Σ = 57 (774)/[11̄0] symmetrical tilt boundary in BCC molybdenum / DFT (r2SCAN) (remark: not checked against measurements) / separation work 4.34 J m⁻²
Σ13 (320)[001] symmetric tilt grain boundary in fluorite CoSi2 / RPBE (remark: not checked against measurements; may include another fault beside the boundary; a lower structure may exist; may depend on the cell's size) / separation work 2.36 J m⁻²
CsCl-type RuAl(110)/7.9 Cl atoms per nm²/CsCl-type RuAl(110) junction, sequence from the lowest layer up, close-packed atomic rows parallel to each other / DFT (r2SCAN) (remark: this method missed its lab check; an idealized interface; it has moments that may be an artifact) / W_sep (weakest cleavage plane) 0.38 J m⁻²
the Σ3 (110)/(114)[1-10] asymmetric tilt grain boundary in diamond-cubic Ge / hybrid DFT (HSE06) (remark: not checked against measurements; may depend on the cell's size) / separation work 1.86 J m⁻²